Computed values

Q: What does Boltzmann equation in PET-OMat, on a structure that the potential relaxed and DFT didn't give for NiCr2O7 (P21) (temperature: 300) (remark: without scattering by spins)?
A: The lattice thermal conductivity along the b axis at room temperature from the Boltzmann transport equation with a machine-learning potential is 1.02 W m⁻¹ K⁻¹ and the κL along c at room temperature (MLIP-BTE) is 1.23 W m⁻¹ K⁻¹.

Task: estimate the Boltzmann equation in PET-OMat, on a structure that the potential relaxed and DFT didn't result for monoclinic PtVO4 (C2/m) (temperature: 300) (remark: without scattering by spins).
Answer: lattice thermal conductivity along the b axis at room temperature from the Boltzmann transport equation with a machine-learning potential 66.05 W m⁻¹ K⁻¹ and κL along c at room temperature (MLIP-BTE) 14.02 W m⁻¹ K⁻¹

Task: estimate the Boltzmann equation in PET-OMat, on a structure that the potential relaxed and DFT didn't result for rhombohedral NiPtO3 (R-3) (temperature: 300) (remark: without scattering by spins).
Answer: lattice thermal conductivity along the b axis at room temperature from the Boltzmann transport equation with a machine-learning potential 23.74 W m⁻¹ K⁻¹ and κL along c at room temperature (MLIP-BTE) 14.16 W m⁻¹ K⁻¹

Q: What does Boltzmann equation in PET-OMat, on a structure that the potential relaxed and DFT didn't give for cubic BeCr2O4 (Fd-3m) (temperature: 300) (remark: without scattering by spins)?
A: The lattice thermal conductivity along the b axis at room temperature from the Boltzmann transport equation with a machine-learning potential is 29.55 W m⁻¹ K⁻¹ and the κL along c at room temperature (MLIP-BTE) is 29.55 W m⁻¹ K⁻¹.

Q: What does Boltzmann equation in PET-OMat, on a structure that the potential relaxed and DFT didn't give for orthorhombic CaCuPt2O6 (Cmmm) (temperature: 300) (remark: without scattering by spins)?
A: The lattice thermal conductivity along the b axis at room temperature from the Boltzmann transport equation with a machine-learning potential is 16.39 W m⁻¹ K⁻¹ and the κL along c at room temperature (MLIP-BTE) is 41.76 W m⁻¹ K⁻¹.

Task: estimate the Boltzmann equation in PET-OMat, on a structure that the potential relaxed and DFT didn't result for Mg7CrS8 (I4/mmm) (temperature: 300) (remark: without scattering by spins).
Answer: lattice thermal conductivity along the b axis at room temperature from the Boltzmann transport equation with a machine-learning potential 6.51 W m⁻¹ K⁻¹ and κL along c at room temperature (MLIP-BTE) 6.59 W m⁻¹ K⁻¹

Task: estimate the Boltzmann equation in PET-OMat, on a structure that the potential relaxed and DFT didn't result for monoclinic CsNiO2 (C2/m) (temperature: 300) (remark: without scattering by spins).
Answer: lattice thermal conductivity along the b axis at room temperature from the Boltzmann transport equation with a machine-learning potential 0.60 W m⁻¹ K⁻¹ and κL along c at room temperature (MLIP-BTE) 6.96 W m⁻¹ K⁻¹

Task: estimate the Boltzmann equation in PET-MAD, on a structure that the potential relaxed and DFT didn't result for GeIr2Te3 (P21) (temperature: 300) (remark: without scattering by electrons).
Answer: lattice thermal conductivity along the b axis at room temperature from the Boltzmann transport equation with a machine-learning potential 14.25 W m⁻¹ K⁻¹ and κL along c at room temperature (MLIP-BTE) 13.86 W m⁻¹ K⁻¹

Q: What does Boltzmann equation in PET-OMat, on a structure that the potential relaxed and DFT didn't give for Cr2F5 (C2/c) (temperature: 300) (remark: without scattering by spins)?
A: The lattice thermal conductivity along the b axis at room temperature from the Boltzmann transport equation with a machine-learning potential is 3.49 W m⁻¹ K⁻¹ and the κL along c at room temperature (MLIP-BTE) is 3.19 W m⁻¹ K⁻¹.